DFT results

orthorhombic Ca2Ni5O8 in Immm / a test of r2SCAN+U's magnetic order (no splitting calculated) / mean altermagnetic splitting in HSE06: 0.000 eV
tetragonal ordered CuGa0.5Al0.5Te2 in I-4 / r2SCAN+rVV10 / volume: 27.0 Å³/atom
hexagonal Rb2LiAlF6 in P6_3mc / r2SCAN+rVV10 / density: 4.00 g/cm³ / energy above competing phases: 7 meV/atom / cohesive energy: 4.74 eV/atom
tetragonal KFeP in P4/nmm, double counting: fixed, kelvin: 600 / PBEsol+DMFT at 600 K with a fixed double counting / magnetic ions' share of the states at the poorer edge of the gap by DMFT, taken as 0 if there is no gap or a wide band sets it: 0.0 %
monoclinic OsN2F3 in C2/c / r²SCAN / largest altermagnetic splitting: 0.36 eV / mean altermagnetic splitting: 0.188 eV / lead of the best altermagnetic order over the best other: 0.1 meV per magnetic atom
monoclinic Ba2NdFeO5 in P2_1/m / r2SCAN+U / density: 5.94 g/cm³
tetragonal Li2MnOSe in P4/mbm / r²SCAN / calculated least direct gap: 1.65 eV
AuGaBi in Cmce / GGA-PBE / net magnetic moment: 0.00 μB/atom
orthorhombic CsZnCoF6 in Imma / r2SCAN+U / calculated least direct gap: 1.56 eV
monoclinic CdS2O7 in P2_1 / an optimally tuned hybrid with spin-orbit coupling / calculated band gap: 8.72 eV
tetragonal LiGaSiS4 in I-4 / r²SCAN / formation energy: -1.01 eV/atom
KPdS2 in P2/m / r2SCAN+rVV10 / volume: 21.7 Å³/atom
rhombohedral Li2SiTeO6 in R3 / HSE / calculated band gap: 4.42 eV
orthorhombic TlCu2TaS4 in Ama2 / r²SCAN / net magnetic moment: 0.00 μB/atom
cubic YB12 in Fm-3m / GGA-PBE / formation energy: -0.25 eV/atom
Y2FeScO6 in R3 / r2SCAN+U / density: 5.05 g/cm³
Ba2BiInS5 in Cmc21 / r²SCAN / shear modulus: 21 GPa / Young's modulus: 55 GPa
α-GeTe / GGA-PBEsol / density: 6.35 g/cm³; vs measured: density = 6.2 g/cm³
triclinic NiCo2TiO5 in P1 / r2SCAN+U / volume: 10.3 Å³/atom
Ni2MnSe3 in P63/mcm / r2SCAN+rVV10 / formation energy: -0.52 eV/atom
α-PbF2 in Pnma / r2SCAN+rVV10 / share of Pb s in the valence edge: 37 %
Na2BaVTe4 in P-421c / r²SCAN / volume: 32.9 Å³/atom
orthorhombic LuSBr in Pmmn / HSE / calculated band gap: 3.81 eV
hexagonal La3OsIr2Ga3 in P-62m / r²SCAN / net magnetic moment: 0.00 μB/atom
cubic BeIn2At4 in Fd-3m / PBE-1/2 / excess of the least direct gap over the band gap in PBE-1/2: 0.83 eV
Na2Mn2BiAs in P4mm / r2SCAN+rVV10 / formation energy: -0.48 eV/atom
monoclinic Ca3SnS5 in C2/m / r²SCAN / net magnetic moment: 0.00 μB/atom
monoclinic LiBS2O8 in C2 / GGA-PBE / calculated band gap: 6.39 eV
trigonal YFeBr in P-3m1, spin-unpolarized / r2SCAN+rVV10 / density: 5.42 g/cm³ / cohesive energy: 4.44 eV/atom / states at Fermi level: 0.799 per eV per atom
Lu3TaO7 in C2221 / an optimally tuned hybrid (PBE-based) / tuned share of exact exchange at short range: 28.7 % / spread of the Wannier function that it's tuned on: 1.17 Å²
As2SeS2 in Cc / r2SCAN+rVV10 / formation energy: -0.13 eV/atom
tetragonal MgMn2Ni4Sn in P4/mmm / r²SCAN / volume: 13.3 Å³/atom